Simulation summary

amorphous InGaZnO4, O atom (bonded to 2 Ga and 2 Zn; 3.32 Å from the defect) at interstitial H (charge -1; as H on metal; nearest metals Ga at 1.6 Å, In at 2.5 Å, In at 2.8 Å, In at 3.1 Å and Ga at 3.2 Å) / r²SCAN (remark: such values missed their lab check; a learned potential made the glass; usually not the lowest form at this charge) / electric quadrupole coupling constant C_Q of the O-17 nucleus: -3.45 MHz / EFG asymmetry parameter η: 0.42
amorphous oxide with a metal composition of In:Ga:Zn = 1:2:1, O atom (neighbours Ga at 1.85 Å (which has 4 O), Ga at 1.87 Å (4 O), Zn at 1.99 Å (3 O); 2.55 Å from the defect) at an O vacancy (charge 0; the missing O was bonded to 1 In, 2 Ga and 1 Zn; nearest metals In at 1.4 Å, Ga at 1.8 Å, Zn at 2.5 Å, Ga at 2.5 Å and Ga at 3.5 Å) / r²SCAN (remark: such values missed their lab check; a learned potential made the glass) / electric quadrupole coupling constant C_Q of the O-17 nucleus: 6.02 MHz / EFG asymmetry parameter η: 0.28
amorphous form of Ga2O3, O atom (bonded to 3 Ga; 3.84 Å from the defect) at interstitial H (charge -1; as a hydroxyl; nearest metals Ga at 2.2 Å, Ga at 2.7 Å, Ga at 3.0 Å, Ga at 3.2 Å and Ga at 3.3 Å) / HSE06 on r2SCAN geometries (remark: such values missed their lab check; a learned potential made the glass; metals trap two of the electrons, and in HSE06 such forms are almost never as stable as charge +1; includes a lasting rearrangement of the glass) / electric quadrupole coupling constant C_Q of the O-17 nucleus: 6.60 MHz
amorphous oxide with a metal composition of In:Ga:Zn = 1:3:2, O atom (bonded to 2 In and 1 Ga; 3.11 Å from the defect) at interstitial H (charge +1; as a hydroxyl; nearest metals Ga at 2.3 Å, Zn at 2.7 Å, In at 2.7 Å, Ga at 2.9 Å and In at 2.9 Å) / LAK on r2SCAN geometries (remark: such values missed their lab check; a learned potential made the glass) / electric quadrupole coupling constant C_Q of the O-17 nucleus: 5.35 MHz
amorphous oxide with a metal composition of In:Ga:Zn = 3:1:1, O atom (bonded to 4 In; 3.12 Å from the defect) at interstitial H (charge -1; as a hydroxyl; nearest metals In at 2.7 Å, In at 2.8 Å, In at 2.9 Å, In at 3.0 Å and Zn at 3.1 Å) / LAK on r2SCAN geometries (remark: such values missed their lab check; a learned potential made the glass; metals trap two of the electrons, and in HSE06 such forms are almost never as stable as charge +1; includes a lasting rearrangement of the glass) / electric quadrupole coupling constant C_Q of the O-17 nucleus: -2.80 MHz
amorphous In-Ga-Zn oxide (In:Ga:Zn = 1:1:2), O atom (bonded to 3 In; 2.87 Å from the defect) at an O vacancy (charge +2; the missing O was bonded to 3 In and 1 Zn; nearest metals In at 2.1 Å, In at 2.2 Å, Zn at 2.4 Å, In at 2.8 Å and Zn at 3.5 Å) / HSE06 on r2SCAN geometries (remark: such values missed their lab check; a learned potential made the glass; includes a lasting rearrangement of the glass) / electric quadrupole coupling constant C_Q of the O-17 nucleus: 6.03 MHz
amorphous oxide with a metal composition of In:Ga:Zn = 1:1:4, O atom (bonded to 4 Zn; 3.77 Å from the defect) at an O vacancy holding two H (charge +2; as one H on metal and a hydroxyl; the missing O was bonded to 1 Ga and 2 Zn; nearest metals Ga at 1.8 Å, Zn at 1.9 Å, Zn at 2.9 Å, Ga at 3.3 Å and Zn at 3.4 Å) / LAK on r2SCAN geometries (remark: such values missed their lab check; a learned potential made the glass) / electric quadrupole coupling constant C_Q of the O-17 nucleus: 4.26 MHz
amorphous oxide with a metal composition of In:Ga:Zn = 5:1:6, O atom (bonded to 2 In, 1 Ga and 1 Zn; 3.46 Å from the defect) at an O vacancy (charge 0; the missing O was bonded to 3 In; nearest metals In at 1.3 Å, In at 2.2 Å, In at 3.0 Å, Zn at 3.3 Å and In at 3.3 Å) / LAK on r2SCAN geometries (remark: such values missed their lab check; a learned potential made the glass; includes a lasting rearrangement of the glass) / electric quadrupole coupling constant C_Q of the O-17 nucleus: -1.74 MHz
amorphous In-Ga-Zn oxide (In:Ga:Zn = 4:1:1), O atom (neighbours Ga at 1.91 Å (which has 3 O), In at 2.20 Å (6 O), In at 2.22 Å (5 O), In at 2.31 Å (6 O); 2.61 Å from the defect) at an O vacancy holding one H (charge -1; as H on metal; the missing O was bonded to 2 In and 1 Ga; nearest metals In at 1.7 Å, In at 1.8 Å, In at 2.1 Å, In at 3.0 Å and In at 3.6 Å) / LAK on r2SCAN geometries (remark: such values missed their lab check; a learned potential made the glass; it may ionize in a larger cell; metals trap two of the electrons, and in HSE06 such forms are almost never as stable as charge +1) / electric quadrupole coupling constant C_Q of the O-17 nucleus: -0.90 MHz / EFG asymmetry parameter η: 0.63
amorphous oxide with a metal composition of In:Ga:Zn = 2:1:3, O atom (bonded to 3 In and 1 Ga at 1.91 to 2.34 Å), defect-free, quenched sample 1 / LAK on r2SCAN geometries (remark: such values missed their lab check; a learned potential made the glass) / electric quadrupole coupling constant C_Q of the O-17 nucleus: 2.35 MHz
amorphous indium-zinc oxide (2:1 In:Zn), O atom (bonded to 2 In and 2 Zn; 3.15 Å from the defect) at an O vacancy (charge 0; the missing O was bonded to 2 In and 2 Zn; nearest metals In at 1.7 Å, Zn at 2.2 Å, In at 2.4 Å, Zn at 2.6 Å and Zn at 3.3 Å) / LAK on r2SCAN geometries (remark: such values missed their lab check; a learned potential made the glass) / electric quadrupole coupling constant C_Q of the O-17 nucleus: -1.85 MHz
amorphous In-Ga oxide (In:Ga = 1:1), O atom (bonded to 2 In and 1 Ga; 2.92 Å from the defect) at an O vacancy holding one H (charge -1; as H on metal; the missing O was bonded to 3 In; nearest metals In at 1.7 Å, In at 1.9 Å, In at 2.4 Å, Ga at 3.4 Å and In at 3.4 Å) / r²SCAN (remark: such values missed their lab check; a learned potential made the glass; metals trap two of the electrons, and in HSE06 such forms are almost never as stable as charge +1; the sign means little, as η is near 1) / electric quadrupole coupling constant C_Q of the O-17 nucleus: -5.17 MHz / EFG asymmetry parameter η: 0.99
amorphous indium-zinc oxide (1:5 In:Zn), O atom (bonded to 1 In and 3 Zn; 3.16 Å from the defect) at interstitial H (charge +1; as a hydroxyl; nearest metals Zn at 2.5 Å, Zn at 2.5 Å, Zn at 2.5 Å, Zn at 2.6 Å and Zn at 2.7 Å) / HSE06 on r2SCAN geometries (remark: such values missed their lab check; a learned potential made the glass) / electric quadrupole coupling constant C_Q of the O-17 nucleus: -2.19 MHz